First-principles data

2H-AlP, (10-13) facet by r²SCAN+rVV10 => specific surface energy 1.3 J/m²
rhombohedral CsTaF6 (space group R-3), (10-10) facet by r2SCAN => specific surface energy 0.1 J/m²
LiMg6CoTa4O18 (space group P3), (10-12) surface, no spin by r²SCAN+rVV10 (remark: may be polar) => specific surface energy 1.7 J/m²
tetragonal Ba3PtS2 (space group I4/mmm), (112) facet by r2SCAN => specific surface energy 0.5 J/m²